| crystal | symmetry | system | method | remark | result | expt. |
|---|---|---|---|---|---|---|
| ZrZn2Sn | #123 | (221) facet | r2SCAN meta-GGA | - | surface energy 1.14 J/m^2 | - |
| CuAlSnSe4 | #82 | (116) facet | r²SCAN+rVV10 | may be polar | surface energy 0.69 J/m^2 | - |
| PbUO4 | Pbcm | (100) surface | HSE06, as a correction to r²SCAN+rVV10 | - | HSE06 ionisation potential (IP) 5.37 eV; HSE06 electron affinity 2.31 eV | - |
| Co7Ge | #25 | double counting: fixed, kelvin: 600 | r²SCAN+DMFT at 600 K with a fixed double counting, paramagnetic | - | energy gap from paramagnetic DMFT 0.0 eV | - |
| Nb4GaB | P4/mcc | - | DFT (PBEsol) | - | rigidity modulus 115 GPa; Young's modulus 291 GPa | - |
| Li2CdSnS4 | Pmn21 | - | r²SCAN+rVV10 | - | formation energy -1.01 eV/atom | - |
| zincochromite (ZnCr2O4) | - | - | r2SCAN meta-GGA | - | density 5.39 g cm⁻³; energy relative to the most stable decomposition products -58 meV atom⁻¹; cohesive energy E_c 5.11 eV/atom | density 5290 kg/m³ |
| δ′-Ti2N | I41/amd | (100) surface | r2SCAN meta-GGA | - | surface energy 2.04 J/m^2 | - |